Calculated properties

r2SCAN+rVV10 with HSE06 band edges predicts that trigonal MgCl$_{2}$(0001) on rhombohedral Ca$_{2}$Pt$_{3}$O$_{8}$(0001) has a VBO (film − the substrate) of -4.73 eV and a CBO (film − the substrate) of -0.690 eV. r2SCAN+rVV10 with HSE06 band edges predicts that hexagonal CuScO$_{2}$(10-10) contacted by hexagonal Mg(0001) (remark: this method failed a lab check: a barrier's change between two metals on one substrate) has an n-type Schottky barrier height of 0.904 eV and a p-type Schottky barrier height of 2.75 eV. r2SCAN+rVV10 gives Fm-3m Pb(100) on F-43m BAs(110) a shortest nearest-neighbor distance across the interface of 2.51 Å and an interfacial dipole energy of -1.43 eV. r2SCAN with HSE06 band edges predicts that Zr3Ta on amorphous HfO2 (remark: a learned potential made the glass; doubtful) has a p-type Schottky barrier height of 4.40 eV.